a free-standing (101) film of 8 cation layers cut from polar orthorhombic (Pca21) Hf0.5Zr0.5O2, polar axis c, Hf and Zr in alternate planes, at -1.5% biaxial strain, with 1 × (OH⁻ added on the positive face and H⁺ added on the negative face) per 36 Å² cell | r²SCAN+rVV10 (remark: not checked against measurements) | relative change in interlayer spacing from the bulk value for cation layers 7 and 8 (layer 1 at the positive face of the polarisation): -9.4 %
a free-standing (011) film of 8 cation layers cut from polar orthorhombic (Pca21) HfO2, polar axis c, with 1 HCl taken up on each face per 37 Å² cell | r²SCAN+rVV10 (remark: not checked against measurements; it may have no barrier to the lower form; only metastable) | relative change in interlayer spacing from the bulk value for cation layers 7 and 8 (layer 1 at the positive face of the polarisation): -11.0 %
t-ZrO₂ (100) slab in vacuum (P42/nmc, 8 cation layers), orientation given for a 3.6 × 3.6 × 5.2 Å bulk cell, each surface carrying 1 adsorbed NH₃ per 37 Å² | r²SCAN+rVV10 (remark: not checked against measurements; it may have no barrier to the lower form; sensitive to the arrangement of H; only metastable) | cation layer 7–8 spacing change vs. bulk (layer 1 on the higher-E_vac side): -18.9 %